Calculations on monoclinic Cl4 Ti1 in P2/c (on the lattice of ZrCl4) with r2SCAN+D3(BJ) yield a calculated Eg (direct) of 2.773 eV.
Calculations on tetragonal K2SnBr6 in P4/mnc (+1.2% biaxial strain in the (001) plane) with PBE+D3 yield a calculated Eg (direct) of 1.049 eV.
With HSE06@PBE, we obtain for rhombohedral Al2 La1 Lu1 O6 in R32 (+2% uniaxial strain along [0001], other dimensions held) a calculated Eg (direct) of 7.248 eV.
Calculations on rhombohedral Ga1 O4 Tl1 Zn1 in R3m (at 4.5 GPa) with DFT (PBE) yield a calculated Eg (direct) of 0.568 eV.
Calculations on monoclinic Pt1 Se4 Sn1 in P21/m with HSE06 hybrid DFT (remark: doubtful: the step to a band edge, which was taken from another method's bands, may not hold here) yield a calculated Eg (direct) of 0.356 eV.
With HSE06@PBE, we obtain for W3TeO12 in Cm (at 5 GPa) a calculated Eg (direct) of 2.946 eV.
Calculations on a two-dimensional crystal of Al6 S1 Se5 with DFT (PBE) yield a calculated Eg (direct) of 2.073 eV.
With GW (G0W0 from PBE), we obtain for orthorhombic Al1 N4 Sc3 in Cmmm a calculated Eg (direct) of 1.075 eV.